First-principles data

At the r2SCAN level, rhombohedral VMoMnFeAl (11-20) (R3m) (film 8.1 angstroms in thickness) shows a mean distance to the nearest neighbour of 2.365 Å, a distance between the film's outermost nuclei of 6.483 Å and a shortest distance between two atoms of 2.280 Å.
According to HSE06, a neutral Pd vacancy in Ca2PdCuAl4 (Amm2) (32-atom cell, from the pure elements) (remark: doubtful: it includes the strain energy of another functional's geometry) has a formation energy of 3.0 eV.
At the BEEF-vdW level, the point defect Pd_Pt (site 3 of 3) in orthorhombic La-Pt-Cu compound La₄Pt₃Cu (Pmm2) (substitution level 1/12) (remark: doubtful: it includes the strain energy of another functional's geometry) shows a substitution energy of 0.7 eV.
At the r2SCAN level, a neutral In vacancy in ScIn (P4/mmm) (32-atom cell) shows a density of states within about 0.4 eV of the Fermi level of 0.858 states/eV per atom.